Computed values

When an O atom (in C12H15HfO; bonded to H and Hf; accepting 2 H bonds from O) of the adsorbed product of the step O-Hf(MeCp)2(OMe)* + H2O + H2O → O-Hf(MeCp)2(OH)* + MeOH + H2O (earlier: Hf(MeCp)2Me(OMe) binds at O-H and loses Me as CH4) on (101)-oriented α-cristobalite SiO2 with a single-silanol surface concentration of 4.9 × 10¹⁴ cm⁻² (surface coverage 0.61 nm⁻²) is calculated with PBEsol ΔSCF on r2SCAN+rVV10 geometries (remark: its lab check passed, but had no case like this; the product may have lower forms), the core-level O 1s binding energy (from the vacuum level of the adsorbate-free surface, calibrated to one measured line) is 537.53 eV and the core-level O 1s binding-energy shift (relative to the substrate's own line) is -0.41 eV.

We ran RPBE//r2SCAN+rVV10 on the etch step (*Si)2SiCl2 + H(g) → (*Si)SiHCl2 + *Si• (H• breaking the Si-Si back bond; once the site has reacted with 1 Cl2) on dimer-reconstructed Si(100)-(2×1) surface with each dimer atom capped by one Cl (cell area 1.18 nm²) (remark: not checked against measurements; includes the strain of a crowded layer) and found that its adsorption energy before reaction (negative if bound) is -0.01 eV and its reaction energy (from the separated reactants to the product) is -2.21 eV.

We ran r2SCAN+rVV10//rev-vdW-DF2 on the CF2C(O)CC(O)O/Cu(111) adsorption system (remark: the same calculation in rev-vdW-DF2 missed its lab check) and found that its formation energy (against H2O(g), CH4(g), HF(g) and H2(g)) is 9.54 eV.

When the Ti vacancy at the coherent twin boundary through the cations on (111) in TiN [Fm-3m] is calculated with PBEsol on r2SCAN geometries (remark: not checked against measurements; the reference site may not be converged), the segregation energy (on the site nearest the fault plane, negative if bound) is 0.577 eV and the segregation energy (on the lowest site near the fault, negative if bound) is 0.193 eV.

When the reaction CHCHCHCC* → CHCHCH* + C2* on Si-terminated CoSi2(111) is calculated with harmonic transition-state theory on optB88-vdW//rev-vdW-DF2 (remark: the same calculation in rev-vdW-DF2 missed its lab check on barriers), the log10 of the forward rate constant in s⁻¹ (200 °C) is 1.2, the log10 of the forward rate constant in s⁻¹ (300 °C) is 3.3, the log10 of the forward rate constant in s⁻¹ (400 °C) is 4.7 and the log10 of the backward rate constant in s⁻¹ (300 °C, per site at unit coverages) is 7.2.

When gaseous BH3(CO)⁻ (doublet, anion of: carbonyltrihydridoboron) is calculated with ωB97X-D3(BJ), the shortest B-H distance (center to ligand) is 1.228 Å, the longest B-H distance (center to ligand) is 1.234 Å, the B-C distance is 1.633 Å, the smallest C-B-H angle is 107 degrees, the largest C-B-H angle is 110 degrees and the smallest H-B-H angle is 109 degrees.

We ran r2SCAN on an In atom (bonded to 5 O; 3.41 Å from the defect) at an O vacancy holding two H (charge 0; as two H on metals; the missing O was bonded to 4 In; nearest metals In at 2.1 Å, In at 2.2 Å, In at 2.2 Å, In at 2.3 Å and Zn at 3.5 Å) in indium zinc oxide (amorphous, 1 In per 1 Zn) (remark: not checked against measurements; a learned potential made the glass; with the core hole its sign may differ) and found that its initial-state In 1s binding-energy shift (relative to its element's mean in the defect-free film) is -0.29 eV and its initial-state In 1s binding-energy shift (relative to the same atom without the defect) is -0.08 eV.

When an O atom (bonded to 1 In and 3 Zn at 1.90 to 2.39 Å) in a-InGaZnO4 obtained at a quenching rate of 3 K ps⁻¹ (sample 1, generated by quenching, no defect introduced) is calculated with r2SCAN (remark: such values missed their lab check; a learned potential made the glass; the sign means little, as η is near 1), the quadrupole coupling C_Q of ¹⁷O is 3.39 MHz and the field-gradient asymmetry η is 0.99.

When the gas-phase dissociative ionization e⁻ + BF3(PMe3) → BF3 + PMe3⁺ + 2 e⁻ is calculated with ωB97M-V//ωB97X-D3(BJ) (remark: not checked against measurements), the thermochemical threshold energy at 0 K is 8.44 eV.

We ran harmonic transition-state theory on optB88-vdW//rev-vdW-DF2 on the decomposition of adsorbed SiCl2OC(CH3)(CHC(CH3)(O)) to adsorbed acetylacetonate and adsorbed SiCl2 on the silicon-terminated (111) surface of NiSi2 (acac: acetylacetonate) (remark: the same calculation in rev-vdW-DF2 missed its lab check on barriers) and found that its log10 of the forward rate constant in s⁻¹ (200 °C) is -2.4, its log10 of the forward rate constant in s⁻¹ (300 °C) is 0.6, its log10 of the forward rate constant in s⁻¹ (400 °C) is 2.7 and its log10 of the backward rate constant in s⁻¹ (300 °C, per site at unit coverages) is 6.4.

When aqueous dissociation ([Fe(NH3)(H2O)5]^2+ = [Fe(NH3)(OH)(H2O)3]^+ + H2O + H^+) is calculated with ωB97M-V/SMD//B3LYP-D4 with 12 explicit outer waters (remark: this method missed its lab check; the method's mean absolute error on like measurements is 1.6 log units), the pKa at 25 °C is 8.5 and the standard Gibbs energy of reaction at 25 °C is 48.7 kJ/mol.

When the gas-phase dissociation Ru(acac)2(CO)⁻ → Ru(acac)(CO)⁻ + acac (acac: acetylacetonato) is calculated with ωB97M-V//ωB97X-D3(BJ) (remark: not checked against measurements; a ground state's spin is unsure), the dissociation energy at 0 K is 3.66 eV.

We ran PBEsol on the band of the Si-Si stretch of SiH3 bonded to Si (one mode per cell) at the reacting site after the step Si2H6(g) → Si2H5* + H* (at neighbouring atoms of two dimers in one row (bare Ge and bare Ge)) on bare Ge(001) slab with the (2×1) reconstruction (simulation cell of 2.6 nm²) (remark: not checked against measurements; the product may have lower forms; rough, from few k-points) and found that its infrared intensity (per cell, summed over both in-plane directions) is 0.1 km/mol.

When SiCl3F* → SiCl3* + F* on Co/Si-terminated CoSi(100) is calculated with rev-vdW-DF2 (remark: DFT didn't follow the whole path), the F-Si distance in the transition state (breaking bond) is 1.59 Å, the magnitude of the transition state's imaginary frequency (rigid slab) is 112 cm-1, the net Bader charge on the adsorbate in the transition state is -0.17 e and the zero-point correction to the forward barrier is -0.03 eV.

When the band of the antisymmetric N-H stretch of hydrogen-bonded NH2 bonded to Si (the higher in wavenumber of 2 such; one mode per cell) at the reacting site after the step N-MoF5* + N2H4 → N-MoF4(NHNH2)* + HF (earlier: MoF6 binds at N-H and loses F as HF; one surface proton had also moved) on β-Si3N4(0001) with 6.0 NH2 and 6.0 NH per nm² (1.5 nm² cell) is calculated with PBEsol (remark: not checked against measurements; the product may have lower forms; rough, from few k-points), the infrared intensity (per cell, summed over both in-plane directions) is 140 km/mol.

When off-center P on Ta's site in TaSi2 [P6222] is calculated with r2SCAN + defect scattering theory (remark: not checked against measurements), the residual resistivity in the dilute limit (averaged over directions) is 57.2 μΩ cm per at.%, the residual resistivity in the dilute limit (along a) is 73.0 μΩ cm per at.% and the residual resistivity in the dilute limit (along c) is 25.4 μΩ cm per at.%.

We ran RPBE//r2SCAN+rVV10 on the etch reaction MgF2(s) + 2 PMe3(g) → MgF2(PMe3)2(g) of bulk MgF2 [P42/mnm] (remark: only r2SCAN+rVV10 has a lab check's verdict) and found that its overall reaction energy per atom removed is 1.70 eV.

When the inversion boundary (IDB* model) with (10-10) boundary plane in indium nitride InN [P6_3mc, no. 186] (periodic images 31 Å apart) is calculated with r2SCAN (remark: not checked against measurements), the computed band gap without the fault is 0.08 eV.

We ran HSE06 on r2SCAN geometries on an O atom (bonded to 3 Ga; 2.52 Å from the defect) at an O vacancy holding two H (charge +2; as one H on metal and a hydroxyl; the missing O was bonded to 3 Ga; nearest metals Ga at 2.0 Å, Ga at 2.2 Å, Ga at 2.6 Å, Ga at 3.2 Å and Ga at 3.4 Å) in indium gallium oxide (amorphous, 1 In per 5 Ga) (remark: such values missed their lab check; a learned potential made the glass) and found that its quadrupole coupling C_Q of ¹⁷O is 5.87 MHz.

We ran HSE06 on H at an interstitial site (H(i)) in zirconium oxide ZrO2 [P4_2/nmc, no. 137] (remark: the host's gap may be too narrow) and found that its transition level above valence band (+1/-1) is 4.11 eV and its transition level below conduction band (+1/-1) is 1.62 eV.

We ran HISS on a molecule of O2 occupying an interstice of the amorphous Ga2O3 network (void-adjacent site where it sits as triplet O2 in charge state 0, neither O bonded to a metal) (remark: a learned potential made the glass; not checked against measurements, and a related check on crystals missed; one site in one model) and found that its transition level below conduction band (0/-2) is 1.75 eV, its transition level below conduction band (0/-1) is 1.42 eV and its transition level below conduction band (-1/-2) is 2.08 eV.

We ran r2SCAN with semicore states on a Zn atom (bonded to 5 O at 1.93 to 2.16 Å) in amorphous mixed oxide of indium, gallium and zinc in the atomic proportions 1:3:2 (sample 2, generated by quenching, no defect introduced) (remark: such values missed their lab check; a learned potential made the glass) and found that its quadrupole coupling C_Q of ⁶⁷Zn is 8.9 MHz.

We ran rev-vdW-DF2 on the NH2NH/Rh(111) adsorption system and found that its net Bader charge on the adsorbate is -0.14 e, its work function change on adsorption (one adsorbate per 1.01 nm²) is -1.10 eV and its highest harmonic wavenumber of the adsorbate is 3370 cm-1.

When wurtzite AlN alloyed with Be and Hf at 4.17% and 4.17% of the cation sites, respectively (unstressed, disorder represented by a single Al44Be2Hf2N48 quasirandom cell) is calculated with r2SCAN+rVV10, the mean Bader charge of Al is 2.50 e, the mean Bader charge of Be is 1.73 e, the mean Bader charge of Hf is 2.33 e and the mean Bader charge of N is -2.46 e.